DFT results

[r²SCAN] V2MnNa2S6 [C2/m, #12]: formation energy = -1.19 eV/atom
[r²SCAN] tetragonal NbYO4 [I41/a, #88] (remark: elastically unstable): elastic constant (C16) = 52.5 GPa
[r2SCAN shifted to the HSE06 gap] PtPd2Ba4O10 [P21/c, #14]: refractive index at long wavelengths = 2.40, electronic permittivity = 5.77, refractive index at 589 nm = 2.65, birefringence at long wavelengths = 0.073, birefringence at 589 nm = 0.200, onset of direct absorption at 1 per μm = 2.35 eV
[r²SCAN] CuBiAg2F8 [P-1, #2]: calculated band gap with spin-orbit coupling = 0.00 eV
[r2SCAN+rVV10] TlBa3Br [P21/m, #11]: mean Bader basin volume (Ba) = 38.0 Å³, mean Bader basin volume (Tl) = 64.2 Å³, mean Bader basin volume (Br) = 39.3 Å³
[r²SCAN] NiZrP2 [Pnma, #62]: volume = 15.2 Å³/atom
[r2SCAN+U] Co7Ba6F26 [Cm, #8]: electron density of states mass = 14 m_e, effective density of conduction states at 300 K = 1.3e+21 per cm³, distance to the next conduction band of its spin = 0.20 eV, distance to the conduction bottom of the other spin = 0.28 eV, hole density of states mass = 16 m_e, effective density of valence states at 300 K = 1.6e+21 per cm³
[r2SCAN+rVV10] ZrScSb2 [R-3m, #166]: bulk modulus = 85 GPa
[r²SCAN] Pb2O2H2BrCl [Cm, #8]: formation energy = -1.23 eV/atom
[r²SCAN] PdAgSe2 [R-3m, #166]: mean Bader charge (Ag) = 0.38 e, mean Bader charge (Pd) = 0.31 e, mean Bader charge (Se) = -0.34 e
[r²SCAN] GaMnHf2 [P4/mmm, #123]: permittivity at 633 nm (ε1) = 15, permittivity at 633 nm (ε2) = 30
[r2SCAN+rVV10] InCe3Rb4S8 [R-3m, #166]: magnetisation = 0.074 T, spin polarisation at Fermi level = 85 %